First-principles data

| compound | system | theory | distance between the Cu-Cu neighbours that the load stretches most (at 0% strain) [Å] | largest void radius at 0% strain (measured to the nearest nucleus) [Å] |
|---|---|---|---|---|
| fcc Cu Σ5(310)[001] symmetric tilt grain boundary with substitutional Te | tellurium at an areal density of one atom per 0.20 nm² of interface, tensile loading normal to the interface at 0 K, transverse lattice held constant, 40-site bicrystal with a minimum width of 3.6 Å and interfaces 12 Å apart, strain based on the impurity-free bicrystal's length | r2SCAN | 2.57 | 2.0 |